Task: estimate the PET-MAD (on structures that it relaxed, not DFT) result for the (110) surface of BaMg2Cu3 [Cmmm].
Answer: barrier to splitting gaseous NH3 by a learned potential, which relaxed the structures 0.34 eV and barrier to splitting adsorbed NH3 by a learned potential, which relaxed the structures 1.41 eV

Q: What does PET-MAD (on structures that it relaxed, not DFT) give for the Na₂CaMg(110) surface [P4mm]?
A: The barrier to splitting gaseous NH3 by a learned potential, which relaxed the structures is 0.20 eV and the barrier to splitting adsorbed NH3 by a learned potential, which relaxed the structures is 1.02 eV.

Q: What does PET-MAD (on structures that it relaxed, not DFT) give for the LaCoGe(001) surface [P4/nmm]?
A: The barrier to splitting gaseous NH3 by a learned potential, which relaxed the structures is 0.41 eV and the barrier to splitting adsorbed NH3 by a learned potential, which relaxed the structures is 0.96 eV.